Computed values

We ran DFT-PBEsol on Mo2NiSi2 (space group C2/m) (-1% uniaxial strain along [001]) and found that its density of electronic states g(E) within roughly 0.2 eV on either side of the Fermi level is 0.660 states/eV per atom, its strain energy per atom is 0.490 meV/atom and its uniaxial stress σ (positive in tension) is -0.783 GPa.

We ran DFT (r2SCAN) on ZrHfSiP (space group P-6m2) and found that its K_0 is 129 GPa.

When ScGaIn4As6 (space group Pmm2) is calculated with PET-OMAD-S (machine-learned potential), the K_0 is 55 GPa.

When Pt3CoW2Ti2Si8 (space group C2/m) is calculated with hybrid DFT (HSE06), the computed bandgap is 0.00 eV.

We ran MS1 on Pd5S5O3 (space group Cm) (on the lattice of Ni5S5O3) and found that its density of electronic states g(E) within roughly 0.4 eV on either side of the Fermi level is 0.350 states/eV per atom.

We ran DFT-PBEsol on GaInPAs (space group Pmm2) (+0.8% biaxial strain in the (001) plane) and found that its strain energy per atom is 0.877 meV/atom and its average in-plane stress (σ_xx + σ_yy)/2 (tensile > 0) is 0.771 GPa.

When MnK3Cl5 (space group I4/mcm) is calculated with HISS, the mean atomic volume is 29.0 Å³ per atom.

We ran MS0 on HfS2 (space group R-3m) (on the lattice of MoS2) and found that its density of electronic states g(E) within roughly 0.2 eV on either side of the Fermi level is 0.222 states/eV per atom and its average band velocity magnitude at E_F is 5.458 10⁵ m/s.

We ran PET-OMat-S (machine-learned potential) on Ti3HfC2Se2 (space group P3m1) and found that its elastic stiffness c44 is 123.1 GPa, its ν_VRH is 0.209, its speed of sound (longitudinal, polycrystalline) is 6.413 km s⁻¹, its speed of sound (shear waves, polycrystal) is 3.890 km s⁻¹ and its elastic Debye temperature θ_D is 528.9 K.

When YAsTe (space group Pnma) is calculated with DFT-PBEsol, the n at 589 nm is 2.777, the n at 193 nm is 1.295 and the absorption index k at 193 nm is 2.279.

We ran DFT (LDA) on WOBr2I2 (space group P-1) (P-1 order with 71% unlike pairs) (remark: doubtful: it includes the strain energy of another functional's geometry) and found that its energy relative to the ordered C2/m structure is 7.821 meV/atom.

When KRb4I5 (space group Immm) is calculated with hybrid DFT (HSE06), the computed minimum direct band gap is 4.933 eV.

When In3ZnAsTe4 (space group P1) is calculated with DFT (r2SCAN), the hole effective mass m_h* harmonically averaged over directions is 0.214 m_e.

We ran DFT (r2SCAN) on Pb2BiNbO6 (space group C2/m) and found that its mean atomic volume is 15.1 Å³ per atom.

We ran DFT (r2SCAN) on IrCsF6 (space group R-3m) and found that its formation energy from the elements is -2.12 eV atom⁻¹.

When TaMnRu6 (space group P4/mmm) is calculated with DFT (r2SCAN) (remark: doubtful), the density of electronic states g(E) within roughly 0.2 eV on either side of the Fermi level is 1.012 states/eV per atom, the spin polarization P close to the Fermi level is 3.45 % and the highest spin magnetic moment among all atomic sites is 3.240 μB.